Computed values

We ran ωB97M-V//r2SCAN+rVV10 on the reaction Zr* + NH3(g) → Zr(NH3)* at the added Zr atom (originally bonded to 6 F) on β-ZrF$_4$(100) bearing one additional ZrF$_4$ unit (surface area of 1.54 nm² per cell) (remark: not checked against measurements) and found that its reaction energy of the ligand uptake step is -1.57 eV. When an adlayer of atomic H on Al/Rh-terminated RhAl(110) (1.01 nm² cell) is calculated with rev-vdW-DF2 (remark: not checked against measurements), the average formation energy per adsorbate at a coverage of 15.8 nm⁻², relative to gas-phase H$_2$ is -0.26 eV, the average formation energy per adsorbate at a coverage of 17.8 nm⁻², relative to gas-phase H$_2$ is -0.17 eV, the average formation energy per adsorbate at a coverage of 21.8 nm⁻², relative to gas-phase H$_2$ is -0.04 eV and the average formation energy per adsorbate at a coverage of 23.7 nm⁻², relative to gas-phase H$_2$ is 0.01 eV.